Simulation summary

crystal	space group	case	theory	V/N [Å^3/atom]
BaSc2ZrS4	C2/m	+0.75% biaxial strain in the (001) plane	MACE-MPA-0 (machine-learned potential)	22.5